Calculated properties

YIr$_6$Ge$_3$Si (space group P$\bar{6}$m2), neutral Si antisite on the Ge site (SiGe), 33-atom supercell, referenced to the pure elements
functional: optB88-vdW
remark: doubtful: it includes the strain energy of another functional's geometry
formation energy: -1.06 eV

Sn7Ge6Si3 (space group Pm), neutral Ge-on-Si antisite (site 1 of 3), 32-atom cell, from the pure elements
functional: r2SCAN+rVV10
formation energy: -0.11 eV

Fe2Ir5Rh5 (space group P-1), neutral Ir vacancy (next to 3 Fe, 3 Ir and 6 Rh), 36-atom cell, from the pure elements
functional: r²SCAN
remark: not the ground state; doubtful: it includes the strain energy of another functional's geometry
formation energy: 1.40 eV

PtSe$_2$Br$_2$, neutral Se antisite on the Br site (SeBr) in a sheet, 20-atom supercell, referenced to the pure elements
functional: MACE-MPA-0+D3(BJ) (machine-learned potential)
formation energy: 1.22 eV

Sr-Mg-Ag compound SrMgAg$_5$ (space group I$\bar{4}$m2), neutral interstitial H atom (H$_{i}$), 28-atom supercell, referenced to the pure elements
functional: HSE
remark: doubtful: it includes the strain energy of another functional's geometry
formation energy: 0.24 eV

indium gallium aluminum nitride (InGa$_6$AlN$_8$) (space group P3m1), neutral N self-interstitial (N$_{i}$), 48-atom supercell, referenced to the pure elements
functional: r²SCAN
formation energy: 4.18 eV

hafnium indium antimonide (Hf$_{10}$In$_3$Sb$_3$) (space group P$\bar{6}$2m), neutral interstitial C atom (C$_{i}$), 32-atom supercell, referenced to the pure elements
functional: GGA-PBEsol
formation energy: -2.66 eV

Y-Rh-Pd compound Y$_5$Rh$_2$Pd (space group Fmmm), neutral vacant Pd site (VPd), 32-atom supercell, referenced to the pure elements
functional: HSE
remark: doubtful: it includes the strain energy of another functional's geometry
formation energy: 2.72 eV